tetragonal P42/nmc Hf₀.₅Zr₀.₅O₂ with Al and P substituting 3.12% and 3.12% of the cations, respectively, stress-free, one quasi-random Hf15Zr15AlPO64 cell by PBEsol (remark: the same calculation in r2SCAN+rVV10 missed its lab check; the tetragonal cell is distorted, and is tetragonal only on average; the cell is held, and may deform if free) → mean static permittivity (at fixed strain) 42.4, lowest principal static permittivity (at fixed strain) 22.6, middle principal static permittivity (at fixed strain) 50.0, highest principal static permittivity (at fixed strain) 54.7
ZrO₂:Sr,Nb (6.25 and 12.5 cat%, respectively) in the monoclinic P21/c phase, stress-free, one quasi-random Zr26Nb4Sr2O64 cell by LDA → mean static permittivity (at fixed strain) 21.1, lowest principal static permittivity (at fixed strain) 16.8, middle principal static permittivity (at fixed strain) 22.3, highest principal static permittivity (at fixed strain) 24.1
Ruddlesden-Popper Sr5Ti4O13 with 4 Ba for Sr in 2 formula units, lowest arrangement found, stress-free, space group Fmm2, the ideal Ruddlesden-Popper cell's axes a ≤ b, single domain at 0 K and fixed strain by PBEsol (remark: the same calculation in r2SCAN+rVV10 missed its lab check; functionals disagree on how polar it is; the cell is polar, so this may be a frozen ferroelectric's response) → mean static permittivity 156, static permittivity along a 205, static permittivity along b 205, static permittivity along c 57.5
Zr-site co-substituted SrZrO₃ perovskite (1 In + 1 Nb, 8-f.u. cell), lowest arrangement found, stress-free, space group P-1, pseudocubic axes a ≤ b ≤ c, single domain at 0 K and fixed strain by PBEsol (remark: the same calculation in r2SCAN+rVV10 missed its lab check) → mean static permittivity 43.1, static permittivity along a 48.9, static permittivity along b 46.8, static permittivity along c 33.7
Sr:ZrO₂, monoclinic P21/c, with Sr on 3.12% of cation sites, compensating V_O on 1.56% and uncompensated V_O on 3.12% of O sites, stress-free, one quasi-random Zr31SrO61 cell by r2SCAN+rVV10 (remark: not checked against measurements) → mean static permittivity (at fixed strain) 20.3, mean optical permittivity 5.46, lowest principal static permittivity (at fixed strain) 16.6, middle principal static permittivity (at fixed strain) 21.2, highest principal static permittivity (at fixed strain) 23.1
P21/c Hf₀.₅Zr₀.₅O₂ co-doped with 12.5% La on the cation sublattice and 6.25% F on the anion sublattice, stress-free, one quasi-random Hf14Zr14La4O60F4 cell by HSE06 → mean static permittivity (at fixed strain) 19.6, lowest principal static permittivity (at fixed strain) 17.5, middle principal static permittivity (at fixed strain) 19.2, highest principal static permittivity (at fixed strain) 22.0
Sr-site co-substituted SrHfO₃ perovskite (1 La + 1 Na, 8-f.u. cell), lowest arrangement found, stress-free, space group Pm, pseudocubic axes a ≤ b ≤ c, single domain at 0 K and fixed strain by r2SCAN+rVV10 with PBEsol's Born charges and ε∞ (remark: this method missed its lab check; its force constants are noisier than usual) → mean static permittivity 27.5, static permittivity along a 26.6, static permittivity along b 27.8, static permittivity along c 28.1
ZrO₂:Si,Sn (3.12 and 3.12 cat%, respectively) in the monoclinic P21/c phase, stress-free, one quasi-random Zr30SiSnO64 cell by HSE06 → mean static permittivity (at fixed strain) 18.8, lowest principal static permittivity (at fixed strain) 16.0, middle principal static permittivity (at fixed strain) 19.2, highest principal static permittivity (at fixed strain) 21.2